DFT results

[r2SCAN meta-GGA] ZnHfN2 (space group P3m1), (11-20) surface: surface energy γ = 1.72 J m⁻²
[r²SCAN+rVV10] CaPbSe2 (space group P4/mmm), (110) surface plane: surface energy γ = 0.44 J m⁻²
[r2SCAN meta-GGA] Sc4TiNi5 (space group P4/mmm), (105) surface, no spin: surface energy γ = 1.51 J m⁻²
[r2SCAN meta-GGA] Sr2Cu6P5 (space group I4/mmm), (116) surface plane: surface energy γ = 0.78 J m⁻²
[r²SCAN+rVV10] C15H8O2NF3 (space group Cc), (001) surface plane: surface energy γ = 0.12 J m⁻²
[r²SCAN+rVV10] NaCuS2 (space group Pnnm), (101) surface plane (remark: may be polar): surface energy γ = 0.47 J m⁻²
[r2SCAN meta-GGA] V3C (space group P6322), (10-10) surface plane: surface energy γ = 2.98 J m⁻²
[r2SCAN meta-GGA] V7W2Mo2 (space group C2/m), (111) surface: surface energy γ = 2.99 J m⁻²
[r2SCAN meta-GGA] LiCaFeN2 (space group P21/c), (101) surface plane: surface energy γ = 1.33 J m⁻²
[r²SCAN+rVV10] Cd2MnTe3 (space group P3m1), (01-13) surface plane: surface energy γ = 0.45 J m⁻²
[r2SCAN meta-GGA] GdPdZn (space group P-62m), (20-21) surface: surface energy γ = 1.18 J m⁻²
[r2SCAN meta-GGA] ScIrO4 (space group P2/c), (110) surface plane: surface energy γ = 1.21 J m⁻²